## Sn2Ti2SSe7 [P3m1], [11-20] axis strained uniaxially by +2.4%
rev-vdW-DF2 results
volume: 24.0 Å³/atom

## Ag3Cl2Br [I4/mmm]
GFN1-xTB (tight binding) results
lowest optical phonon at the zone centre (negative if imaginary): 12.21 cm⁻¹

## ordered Ge1.5Si1.5N4 [Pm], [100] axis strained uniaxially by +0.75%
PBEsol results
energy relative to the unstrained cell: 0.480 meV/atom
uniaxial stress, positive in tension: 1.912 GPa

## In4Ga4S3Se5 [P3m1]
PET-OMat-S+D3(BJ) (machine-learned potential) results
remark: without LO-TO splitting
highest zone-center phonon frequency: 303 cm-1